Calculated properties

Formula; Space group; Case; Method; Remark; Result; measured
ZnGaInO4; R3m; -3% uniaxial deformation along [0001]; PBE0; -; calculated bandgap energy 4.0 eV; unstrained ZnGaInO4 (R-3m): band gap 3.5 eV (single crystal)
NbVCN; R3m; -1.6% (0001) biaxial strain; PBE; -; atomic volume 10 A^3/atom; -
MoW2S6; -; 2D sheet, εxx = +4.8%, other strain components zero, x ∥ shortest lattice vector; PET-OMat-S (machine-learned potential); -; "energy difference ΔE with respect to the unstrained lattice 24.97 meV per atom; uniaxial stress (tension positive) 5.403 N/m"; -
Pt3SnS2Se6; -; 2D sheet, εxx = +1.6%, other strain components zero, x ∥ shortest lattice vector; RPBE; -; calculated bandgap energy 1.1 eV; -
Ti2BiLiO6; Pmm2; +2.4% [100] uniaxial strain, lateral dimensions fixed; PBE; doubtful; hole effective mass (harmonic mean over directions) 1.954 m_e; -
PdNi3; Fm-3m; pressure: 5 GPa; PBE; -; "mean density of states in a window of roughly ±0.2 eV centred on EF 1.522 states/eV per atom; mean carrier speed at the Fermi energy 2.476 10⁵ m/s; electron spin polarization in an energy window around EF -62.18 %; max. atomic spin moment ms 0.638 Bohr magnetons"; -
ordered Si0.5Sn0.5; P63mc; -; PBE; -; atomic volume 28 A^3/atom; -
ordered GaSe0.25S0.75; P3m1; -; PBE+D3(BJ); -; "cell parameter a 3.633 angstrom; unit-cell edge length c 15.54 angstrom; volumetric mass density 4.243 g/cm^3; average nearest-neighbour interatomic distance 2.375 angstrom"; -